Calculated properties

compound	space group	theory	theoretical maximum bandgap in the neighbourhood of the Fermi energy [eV]	theoretical electronic gap between occupied and empty levels [eV]
HfSe8Ti2Zr	Pm	TPSS	0.411	0.411